Calculated properties

Calculations on ScSb$_{3}$Te$_{6}$ [R$\bar{3}$m, no. 166] with r2SCAN + spin-orbit coupling (remark: The undoped crystal's own electrons and holes change the coefficient by 10 μV/K or more up to 10¹⁸ per cm³ at 600 K and up to 10¹⁹ at 900 K, and the second set's often at heavier doping and lower temperature too. Those values, of which some even have their sign reversed, hang on the gap, and on giving electrons and holes the same relaxation time. r2SCAN usually makes a gap too narrow. HSE06 gives these bands a gap of 0.87 eV) yield a undoped Seebeck coefficient (300 K) of 8 μV/K and a undoped Seebeck coefficient (900 K) of -47 μV/K.

With HSE06 + spin-orbit coupling, we obtain for antiperovskite PdCu$_{3}$N a undoped Seebeck coefficient (300 K) of 31 μV/K, a undoped Seebeck coefficient (600 K) of 4 μV/K and a undoped Seebeck coefficient (900 K) of -18 μV/K.

With r2SCAN + spin-orbit coupling, we obtain for Sr5Ge2N6 [C2/c] a undoped Seebeck coefficient (best conducting, 900 K) of -1026 μV/K, a undoped Seebeck coefficient (second, 900 K) of -805 μV/K and a undoped Seebeck coefficient (third, 900 K) of -829 μV/K.

With r2SCAN + spin-orbit coupling, we obtain for ScNiSi$_{3}$ [Cmmm, no. 65] (remark: The undoped crystal's own electrons and holes change the coefficient by 10 μV/K or more up to 10²¹ per cm³ at 300 K, up to 10²¹ at 600 K and up to 10²¹ at 900 K, and the second set's often at heavier doping and lower temperature too. Those values hang on the overlap, and on giving electrons and holes the same relaxation time) a undoped Seebeck coefficient (300 K) of 2 μV/K, a undoped Seebeck coefficient (600 K) of 5 μV/K and a undoped Seebeck coefficient (900 K) of 9 μV/K.

Calculations on BaCa$_{2}$BiAs [P4mm, no. 99] with HSE06 + spin-orbit coupling yield a undoped Seebeck coefficient (a, 900 K) of -521 μV/K and a undoped Seebeck coefficient (c, 900 K) of -819 μV/K.

With r2SCAN + spin-orbit coupling, we obtain for Cs$_{5}$Nb$_{2}$S$_{4}$Cl$_{9}$ [Immm, no. 71] a undoped Seebeck coefficient (b, 900 K) of -430 μV/K.

With HSE06 + spin-orbit coupling, we obtain for CuNb$_{3}$O$_{8}$ [P2$_{1}$/c, no. 14] a undoped Seebeck coefficient (third, 900 K) of 119 μV/K.

With r2SCAN + spin-orbit coupling, we obtain for anti-Ruddlesden-Popper Ba$_{4}$Bi$_{2}$O (remark: The undoped crystal's own electrons and holes change the coefficient by 10 μV/K or more up to 10¹⁸ per cm³ at 600 K and up to 10¹⁹ at 900 K, and the second set's often at heavier doping and lower temperature too. Those values hang on the gap, and on giving electrons and holes the same relaxation time. r2SCAN usually makes a gap too narrow. HSE06 gives these bands a gap of 0.48 eV) a undoped Seebeck coefficient (900 K) of 5 μV/K.

With HSE06 + spin-orbit coupling, we obtain for NiN$_{2}$Se$_{2}$ [C2/m, no. 12] a undoped Seebeck coefficient (second, 300 K) of 51 μV/K.

With HSE06 + spin-orbit coupling, we obtain for SrNb$_{2}$O$_{4}$ [Pbcm, no. 57] a undoped Seebeck coefficient (900 K) of 157 μV/K.

Calculations on Ge$_{7}$Si$_{25}$ [P1, no. 1] with HSE06 + spin-orbit coupling yield a undoped Seebeck coefficient (best conducting, 600 K) of 177 μV/K, a undoped Seebeck coefficient (second, 600 K) of -41 μV/K and a undoped Seebeck coefficient (second, 900 K) of 19 μV/K.

With HSE06 + spin-orbit coupling, we obtain for BaPbO$_{3}$ [Imma, no. 74] a undoped Seebeck coefficient (a, 300 K) of -74 μV/K, a undoped Seebeck coefficient (a, 600 K) of -64 μV/K, a undoped Seebeck coefficient (a, 900 K) of -60 μV/K, a undoped Seebeck coefficient (b, 300 K) of -639 μV/K, a undoped Seebeck coefficient (b, 600 K) of -213 μV/K and a undoped Seebeck coefficient (b, 900 K) of -128 μV/K.

Calculations on InTe$_{2}$Se [P2$_{1}$/m, no. 11] with r2SCAN + spin-orbit coupling (remark: The undoped crystal's own electrons and holes change the coefficient by 10 μV/K or more up to 10²¹ per cm³ at 300 K, up to 10²¹ at 600 K and up to 10²¹ at 900 K, and the second set's often at heavier doping and lower temperature too. Those values, of which some even have their sign reversed, hang on the overlap, and on giving electrons and holes the same relaxation time. r2SCAN can close a real gap) yield a undoped Seebeck coefficient (900 K) of -1 μV/K.

With HSE06 + spin-orbit coupling, we obtain for BaCuScSe$_{3}$ [Cmcm, no. 63] a undoped Seebeck coefficient (600 K) of -50 μV/K.

With HSE06 + spin-orbit coupling, we obtain for As$_{2}$Te$_{2}$Se [R$\bar{3}$m, no. 166] a undoped Seebeck coefficient (300 K) of -381 μV/K.

With r2SCAN + spin-orbit coupling, we obtain for Bi$_{4}$SnTe$_{7}$ [P$\bar{3}$m1, no. 164] (remark: The undoped crystal's own electrons and holes change the coefficient by 10 μV/K or more up to 10¹⁹ per cm³ at 300 K, up to 10²⁰ at 600 K and up to 10²⁰ at 900 K, and the second set's often at heavier doping and lower temperature too. Those values, of which some even have their sign reversed, hang on the gap, and on giving electrons and holes the same relaxation time. r2SCAN usually makes a gap too narrow. HSE06 gives these bands a gap of 0.06 eV) a undoped Seebeck coefficient (a, 600 K) of -16 μV/K, a undoped Seebeck coefficient (a, 900 K) of -44 μV/K, a undoped Seebeck coefficient (c, 300 K) of 292 μV/K, a undoped Seebeck coefficient (c, 600 K) of 224 μV/K and a undoped Seebeck coefficient (c, 900 K) of 145 μV/K.